Calculated properties

We ran r2SCAN on LaZr4N5 (I4/m) and found that its volume per atom is 13 Å3/atom.